With hybrid DFT (HSE06), we obtain for Mg₂SO (Cmmm) an energy of mixing from MgS and MgO in the P42/mnm structure of 75.48 meV/atom.